Simulation summary

With DFT (r2SCAN), we obtain for an O atom (bonded to 1 In, 1 Ga and 1 Zn; 3.10 Å from the defect) at an O vacancy holding two H (charge +2; as one H on metal and a hydroxyl; the missing O was bonded to 2 In and 1 Ga; nearest metals Ga at 1.8 Å, In at 2.3 Å, In at 2.4 Å, Ga at 3.2 Å and In at 3.4 Å) in a-InGaZnO4 at a low density of 5.24 g/cm³ (remark: such values missed their lab check; a learned potential made the glass) an oxygen-17 quadrupolar coupling C_Q of 5.31 MHz and a quadrupolar asymmetry parameter η_Q of 0.10.